compound & space group & functional & result \\
\hline
tetragonal Y2VSbO8 & I-4m2 & r²SCAN & calculated density 4.729 g/cm^3; average nearest-neighbor distance 1.873 Å; unit-cell edge length a 7.183 Å; lattice parameter c 6.513 Å; Sb-site bond length averaged over the 4 nearest neighbours 1.865 Å \\
Au4Mg3In5 & P-43m & r²SCAN & calculated density 8.771 g/cm^3; average nearest-neighbor distance 2.796 Å; unit-cell edge length a 6.476 Å; Au-site bond length averaged over the 8 nearest neighbours 2.804 Å \\